Calculated properties

Calculations on CdCl2 [R-3m] with r²SCAN+D3(BJ) yield a lowest ω_opt(Γ) (< 0 if imaginary) of 137.1 1/cm. Calculations on TiSnBa₂O₆ [P4mm] with rSCAN (remark: doubtful: it includes the strain energy of another functional's geometry) yield an enthalpy of formation of -2.95 eV atom⁻¹. With HSE06@PBE, we obtain for SnCdS₂ [R3m] a calculated E_gap of 1.33 eV. With PBE, we obtain for WZrSe₅ [I4mm] (at 6 GPa) (remark: doubtful) a mean density of states in a window of roughly ±0.2 eV centred on E_F of 0.527 states/eV per atom. Calculations on Nb₂TaP₃ [I4/mmm] with PET-MAD-S 1.6 (machine-learned potential) yield an average volume per atom of 16.5 Å³/atom. Calculations on Co3PdNi2 [P3m1] with EAM (force field) yield a c44 of 57.46 GPa, a polycrystalline Poisson's ratio ν (Hill average) of 0.337, an aggregate compressional wave velocity V_P of 5.263 km s⁻¹, a transverse acoustic velocity v_T in polycrystalline form of 2.610 km s⁻¹ and a Debye temperature from elastic wave velocities of 382.6 K. Calculations on CuPt-ordered Ga₂AsSb [R3m] (-3% strain applied along the [0001] axis) with LDA yield a mean density of states in a window of roughly ±0.2 eV centred on E_F of 0.038 states/eV per atom. With PBE, we obtain for AlInAsN [Pmm2] (+0.75% biaxial strain parallel to (001)) a maximum first-shell bond length around aluminum of 1.909 Å and a strain perpendicular to the (001) plane of -0.779 %.